First-principles data

[LDA on rescaled PBEsol geometries] cubic iridium (Ir) [Fm-3m, cubic], (650) surface plane, miscut from (110), without reconstruction (remark: not checked against measurements): work function = 5.27 eV; vs expt.: Ir (fcc, Fm-3m): work function = 5.3 eV (polycrystal)
[HSE06-D3(BJ)] α-cristobalite SiO2(101) with 4.9 single silanols per nm², band of the bend of OH bonded to Si (mixed with the motion of the slab's own bonds; one mode per cell) at the reacting site before the step O-HfCl3* + H2 → O-HfHCl2* + HCl (earlier: HfCl4 binds at O-H and loses Cl as HCl), 1.6 nm² cell (remark: not checked against measurements; less sure, as it couples to atoms that were held): infrared intensity per cell for polarization perpendicular to the surface = 40 km/mol
[r²SCAN+rVV10] a bilayer of PtSSe (Se-Pt-S from the bottom) on ZrS2 in AbC AbC stacking, sites lettered from the bottom, anions in capitals, strained to a common lattice (remark: not checked against measurements): VBM relative to the vacuum level above (at 0.41 of the way from Γ to K) = -6.658 eV, VBM weight on layer 1 from the bottom = 3 %, VBM weight on layer 2 from the bottom = 97 %, E_CBM(M) − E_vac (top side) = -6.036 eV, proportion of the conduction-band-edge state localised in layer 1 from the bottom = 99 %, proportion of the conduction-band-edge state localised in layer 2 from the bottom = 1 %
[binary-encounter-Bethe (BEB) theory on G0W0 levels//ωB97X-D3(BJ)] gaseous SnFCl, name: chlorofluorotin (remark: this method missed its lab check): total electron ionization (EI) cross-section maximum = 8.36 Å²
[r²SCAN on HSE06 geometries] 4H-SiC [P63mc], Al on Si's site next to C on Si's site, 4H polytype, charge 0, spin 1/2, on the quasi-cubic site of Si and the quasi-cubic site of Si, about C1 symmetry, nucleus: Si with 4 C at 1.87 to 1.94 Å, 1.94 Å from the atom with the most spin (remark: the isotropic part lacks core polarization): Fermi-contact hyperfine coupling a for silicon-29 = 24.6 MHz, anisotropic ²⁹Si hyperfine constant b (A∥ = a + 2b) = -1.88 MHz
[DFT-HSE06] wurtzite AlN [P63mc], Zr on Al's site next to a vacancy of N, charge +1, spin 1/2, about Cs symmetry, nucleus: Al with 3 N at 1.86 to 1.90 Å, 3.04 Å from the atom with the most spin, mean of 2 alike (remark: the isotropic part lacks core polarization): principal ²⁷Al hyperfine coupling of smallest magnitude = 6.03 MHz, intermediate-magnitude principal value of the ²⁷Al hyperfine tensor = 8.14 MHz, ²⁷Al principal hyperfine constant Aii (largest in magnitude) = 18.6 MHz
[ωB97M-V/SMD//B3LYP-D4] OH⁻-mediated W–O bond scission in the WO3 model cluster WO2(OH)-OWO2OH in water, with 1 more explicit water and 1 M etchant, by hydrolysis (remark: this method missed its lab check; the change with temperature is unreliable; the metal has fewer neighbors than in many solids, so may react far more easily than its film; the metal may hold too few waters; with so few waters the barrier may be far off; ωB97M-V's barriers on metals are below measured ones; forms with a further bridge, which can be much lower, were left out): Gibbs free energy barrier at 80 °C (largest rise from the reactants or any preceding minimum) = 32.1 kJ mol⁻¹, log10 of the Eyring rate constant per bond (s⁻¹) at 80 °C and 1 M etchant = 8.1
[PBE0-D3(BJ)//ωB97X-D3(BJ)] reactant complex (RC) of the protolysis Ta(CH3O)3(OH)2(g) + H2O(g) → Ta(CH3O)2(OH)3(g) + CH3OH(g), calculated as a singlet (remark: not checked against measurements): enthalpy at 298 K with respect to the infinitely separated reactants = -39.1 kJ mol⁻¹